First-principles data

Within LC-ωPBE-D3(BJ)/SMD//B3LYP-D4, aqueous-phase rupture of the Si–O linkage in Si(OSiH3)F2-OSiH3, a cluster mimicking SiO2, by HF2⁻ in the presence of NH4⁺ (3 further explicit waters, etchant at 1 mol/L, its parts already together, an alternative to the lowest path found, associative path) (remark: this method missed its lab check) is found to have a largest free energy barrier at 25 °C measured from the reactants or any preceding minimum of 38.4 kJ mol⁻¹.
gaseous ZnEt(OH)⁺ (doublet, cation of: ethyl(hydroxo)zinc) was studied in ωB97X-D3(BJ), where its Zn(center)–C(ligand) distance equals 2.125 Å, its Zn-O internuclear distance equals 1.751 Å and its C–Zn–O angle equals 171 °.
Within HSE06 on r2SCAN geometries, cleavage on the (110) plane of CaF2 (Fm-3m) (fluorite-type structure, cut between atomic planes 1.92 Å apart, with Ca and F outermost on both sides) (remark: not checked against measurements) is found to have a relaxed work of separation W_sep in the 1×1 surface cell (both surfaces combined) of 1.291 J/m2.
Within GGA-PBEsol, the band of the O-H stretch of hydrogen-bonded OH bonded to two Al (one mode per cell) at the reacting site after the step O-H* + SiMe2(NMe2)2 → O-SiMe2(NMe2)* + HNMe2 on (0001)-oriented α-Al2O3 with a hydroxylated surface (15.3 bridging OH sites/nm²) (1.4 nm² cell) (remark: the product may have lower forms) is found to have a mean bond distance of the stretching bonds of 1.012 Å.
Within B2GP-PLYP-D3(BJ)//ωB97X-D3(BJ), gaseous MnO(OH)2 (name: dihydroxooxomanganese) (remark: not checked against measurements; spin-contaminated; a ground state's spin is unsure) is found to have an adiabatic ionization potential of 9.65 eV.
An O atom (bonded to 1 Ga and 2 Zn at 1.81 to 1.95 Å) in amorphous gallium-zinc oxide (1:1 Ga:Zn) (defect-free, quenched sample 1) was studied in HSE06 on r2SCAN geometries (remark: such values missed their lab check; a learned potential made the glass; the sign means little, as η is near 1), where its oxygen-17 quadrupolar coupling C_Q equals 4.76 MHz.
Th at the Ir/TiN coincidence phase boundary with (111) planes facing each other and Ti-terminated TiN (substituting on the most open Ir site, one solute atom per 1.02 nm², matched at 16:13 surface cells, rotated by 13.9°, TiN strained by 0.8% and 0.8%) was studied in r²SCAN (remark: not checked against measurements; an idealized interface, with no sites tried inside the TiN), where its dopant or impurity segregation energy, bulk Ir substitutional site as zero (negative if trapped) equals 1.13 eV.
3C-SiC (F-43m) containing 1.5×10²¹ cm⁻³ of substitutional Sn_Si (3.12% of the Si sublattice) (periodic array of neutral dopants, at the undoped r2SCAN lattice, no spin-orbit coupling) was studied in TASK on r2SCAN geometries (remark: not checked against measurements), where its number of mobile carriers per dopant in the bands of the host equals 0.00.
Reacted atomic O (turned into CH3O (with CH3 from the slab, on Si)) on silylated SiO2 (α-cristobalite, (101) face) with 2.4 –OSi(CH₃)₃ and 2.4 residual OH per nm² (coverage 0.61 per nm²) was studied in r2SCAN on r2SCAN+rVV10 geometries (remark: one of several forms of this termination; other products may be lower), where its ΔE_vac relative to the adsorbate-free surface equals -0.19 eV.
the arsenic dangling bond with two Ga back-bond neighbors near the interface between Al2O3 and As-terminated GaAs(001) (0.7 Å into the GaAs from interface 1, the upper As-terminated (001) face of GaAs against Al2O3, total charge 0, reaction: among the atoms of As• + H2O, a step that breaks O-H and forms As-H and Al-O) was studied in HISS (remark: one path at one site in one model; the reactants have a lower arrangement; not checked against measurements), where its energy of the initial state with respect to the neutral dangling bond plus free H2O equals -0.74 eV.
A Cl atom (bonded to Si; one of 2 alike) of intact adsorbed SiH2Cl2 on uncovered (111) face of copper (coverage 1.14 per nm²) was studied in PBEsol ΔSCF on r2SCAN+rVV10 geometries (remark: not checked against measurements), where its ΔEB(Cl 2p3/2) relative to Si-bonded Cl in SiH2Cl2 gas with the surface's pre-adsorption work function added equals -2.35 eV.
Within PBE0-D3(BJ)/SMD//B3LYP-D4, the aqueous cleavage of the Si-Ge bond of SiH(GeH3)(SiH3)-GeH3 (a cluster model of SiGe) by water (3 further explicit waters, in pure water, associative path) (remark: this method missed its lab check; no saddle was found, so a constrained structure stands in for it) is found to have a relative free energy of TS2 at 25 °C (Si-Ge cleavage, separated reactants taken as zero) of 124.1 kJ mol⁻¹.
the reaction CH3C(O)2CHC(CH3)O* → acac* + O* on Ru(0001) (acac: acetylacetonate) was studied in r2SCAN+rVV10//rev-vdW-DF2 (remark: the same calculation in rev-vdW-DF2 missed its lab check), where its activation barrier relative to the adsorbed reactant equals 0.20 eV.
Within harmonic transition-state theory on r2SCAN+rVV10//rev-vdW-DF2, the dissociation of adsorbed SiH2CH3 into adsorbed SiHCH3 and adsorbed H on the Ru/Si-terminated (110) surface of CsCl-type RuSi (remark: the same calculation in rev-vdW-DF2 missed its lab check on barriers) is found to have a decadic logarithm of the forward rate coefficient in s⁻¹ at 200 °C of 8.5, a decadic logarithm of the forward rate coefficient in s⁻¹ at 300 °C of 9.4, a decadic logarithm of the forward rate coefficient in s⁻¹ at 400 °C of 10.0 and a common logarithm of the rate constant of the back reaction in s⁻¹ per site, at 300 °C and unit coverages of 10.1.
the process RuS3(g) + e⁻ → RuS2⁺(g, rearranged) + S(g) + 2e⁻ was studied in r2SCAN-D4//ωB97X-D3(BJ) (remark: not checked against measurements; the double hybrid and the other functionals disagree), where its thermodynamic threshold (T = 0 K) equals 12.42 eV.
The reaction Hf-O + HBr → Hf-Br + H-O of one molecule with one Hf-O bond in HfO2 (amorphous) (at one 2.17 Å bond picked for a low transition state, with the attacked Hf bonded to 7 O, and the leaving O to 4 Hf at angles of 101°, 106° and 130° to the bond) was studied in PBE0-D3(BJ) on r2SCAN+rVV10 geometries (remark: a learned potential made the glass), where its calculated electronic gap of the cell at k = 0 before the gas molecule enters equals 6.33 eV.